We ran DFT-r2SCAN on hexagonal SrSc5Al3 (space group P63/mcm) and found that its formation enthalpy is -0.2 eV/atom.
When cubic Rb2MnBr6 (space group Fm-3m) is calculated with r²SCAN+U+rVV10, the conduction-band density-of-states effective mass is 4.3 m0, the 300 K effective density of conduction-band states N_C is 2.3e+20 per cm³, the spacing of the two lowest conduction bands in the spin channel of the CBM is 0.32 eV, the hole eff. mass is 1.4 m0, the valence-band density-of-states effective mass is 5.4 m0 and the valence band effective density of states N_v at 300 K is 3.2e+20 per cm³.
We ran DFT-r2SCAN on monoclinic PtRhF6 (space group C2) and found that its formation enthalpy is -1.5 eV/atom.
We ran DFT-r2SCAN on cubic La4RuCd (space group F-43m) and found that its bulk modulus is 49 GPa.